First-principles data

MgScZr2 (Pmm2), (110) surface, 7.7 Å film
functional: r²SCAN
E_surf: 1.4 J/m^2

(112̄0) PdCs₂TeO₆ surface (P3̄m1), 6.4 Å film
functional: vdW-DF2
remark: doubtful: it includes the strain energy of another functional's geometry
E_surf: 0.4 J/m^2

(101̄0) GaIn₂La₃ surface (P3̄m1), 9.4 Å film
functional: PET-OMAD-S (machine-learned potential)
E_surf: 0.7 J/m^2

(110) OsTaSb surface (F4̄3m), 6.5 Å film
functional: PET-MAD-S 1.6+D3(BJ) (machine-learned potential)
E_surf: 2.5 J/m^2

RbKBi2O4 (C2), (100) surface, 9.8 Å film
functional: PBEsol
E_surf: 0.4 J/m^2

MgScNi (P4/mmm), (101) surface, 9.1 Å film
functional: PET-OMat-S (machine-learned potential)
E_surf: 1.3 J/m^2

AgSbS2 (P4mm), (100) surface, 8.2 Å film
functional: rMS-RPBEl
E_surf: 0.1 J/m^2

(001) Ga₂NiBa surface (Cmcm), 7.1 Å film
functional: PBEsol
E_surf: 0.9 J/m^2

(100) AgW surface (Cmme), 7.9 Å film
functional: r2SCAN+SOC
E_surf: 1.9 J/m^2

(010) ordered Hf₀.₅Zr₀.₅WC₂ surface (C2/m), 7.9 Å film
functional: r2SCAN+SOC
remark: doubtful: it includes the strain energy of another functional's geometry
E_surf: 3.0 J/m^2

(112̄0) Ni₂LaMgSi₂ surface (P3̄m1), 6.1 Å film
functional: PBEsol
E_surf: 1.5 J/m^2

Ca8PtIn2 (C2/m), (001) surface, 6.7 Å film
functional: PBEsol
E_surf: 0.7 J/m^2